Calculated properties

Compound  Case  Theory  Remark  Base-10 logarithm of the equilibrium fractional coverage of the intact adsorbate at 250 °C, without reactions
amorphous SiO₂ surface bearing 4.1 OH groups per nm²  tricarbonyl(trimethylenemethane)ruthenium adsorbed on a full inhibitor layer of tris(dimethylamino)(methyl)silane (bound by SiMe(NMe2)3 + H* → SiC5H15N2* + C2H7N; 1.4 per nm²), less one molecule per cell,, supercell area 1.45 nm², p_gas = 10 Pa  transition-state theory on optB88-vdW//r²SCAN+rVV10  not checked against measurements; one patch of a glass that a learned potential made; the slab has a lower form; with estimated vibrations  -5.0
amorphous Si3N4 with 4.3 F and 4.3 NH per nm²  (dimethylamino)trimethylsilane adsorbed, 1.16 nm² cell, gas at 10 Pa  transition-state theory on optB88-vdW//r²SCAN+rVV10  not checked against measurements; one patch of a glass that a learned potential made; the slab has a lower form  -6.0
bare Ru(0001)  butyltrihydroxysilane adsorbed, 1.01 nm² cell, gas at 10 Pa  transition-state theory on r²SCAN+rVV10  -  0.0